DFT results

r²SCAN predicts that trigonal LiMgAlH<sub>6</sub> [P321, no. 150] has a modulus of rigidity of 35 GPa and an E of 84 GPa.